## Ba2TiSnO6 (P4/mmm)
PBE results
remark: doubtful
hole mass (harmonic mean over directions): 1.218 m_e

## trigonal InB2N3 (No. 156), -3.6% uniaxial deformation along [0001]
PET-MAD-S 1.6+D3(BJ) (machine-learned potential) results
volume: 8.6 Å³ per atom

## hexagonal Cs6S2ICl (No. 187)
RPBE results
remark: doubtful: it includes the strain energy of another functional's geometry
formation energy: -1.16 eV per atom

## monoclinic TaMo3CN (No. 8), +1.5% biaxial strain parallel to (001)
r²SCAN results
longest distance from C to its first shell of neighbours: 2.178 Å
strain normal to the (001) plane: -1.644 %